Calculated properties

Zr2Pt (Pnma) by DFT (r2SCAN) => mean interband ε″ (800–2500 nm) 39